DFT results

Within HSE06 hybrid DFT, the Zn-Li pair (Zn_Ga–Li_i) in β-gallia (ground-state configuration in each charge state) (remark: the supercell may bias an open shell's anisotropy; not checked against measurements) is found to have a rate of change of the formation energy with equibiaxial tensile strain in (001), charge +2, Fermi level at the top of the valence band of -245 meV/% and a strain coefficient of the formation energy for uniaxial stress along [100], tension positive, charge state q = +2, E_F = VBM of -151 meV/%. Within r2SCAN meta-GGA, the Al-Ta pair (Al_Hf–Ta_Hf) in ferroelectric orthorhombic hafnium dioxide (ground-state configuration in each charge state) (remark: the supercell may bias an open shell's anisotropy; not checked against measurements) is found to have a rate of change of the formation energy with equibiaxial tensile strain in (001), charge +1, Fermi level at the top of the valence band of 119 meV/% and a strain coefficient of the formation energy for uniaxial stress along [100], tension positive, charge state q = +1, E_F = VBM of 6 meV/%.